| crystal | symmetry | experimental value | theory | result |
|---|---|---|---|---|
| Sc3AlN4 | Pmmm | - | DFT-PBEsol | Voigt–Reuss–Hill shear modulus 164.1 GPa; E_Hill 394.3 GPa; isotropic Poisson ratio (VRH) 0.201; isotropic aggregate VP 10.10 km/s; transverse sound velocity vt of the polycrystalline aggregate 6.177 km/s |
| Mo2S3Se | P3m1 | - | PBE+D3(BJ) | Voigt–Reuss–Hill shear modulus 44.84 GPa; E_Hill 108.1 GPa; C11 220.0 GPa; C12 51.17 GPa; C13 11.70 GPa |
| Mg4GeSiO8 | I-4 | - | rigid-ion Morse (force field) | Voigt–Reuss–Hill shear modulus 33.19 GPa; E_Hill 90.68 GPa; C11 127.3 GPa; C12 90.57 GPa; C13 113.1 GPa; C33 167.1 GPa |
| graphite (C) | P63/mmc | shear modulus = 9.7 GPa (graphite, polycrystal, 298 K, isotropic graphite, extrapolated to zero porosity), Young's modulus = 979 GPa (graphite, single crystal, 298 K, whisker, along whisker axis), Poisson's ratio = 0.31 (graphite, polycrystal, 298 K, isotropic graphite, extrapolated to zero porosity) | rev-vdW-DF2 | Voigt–Reuss–Hill shear modulus 117.5 GPa; E_Hill 282.9 GPa; E − E(R-3m, form 1) -5.71 meV/atom; isotropic Poisson ratio (VRH) 0.204 |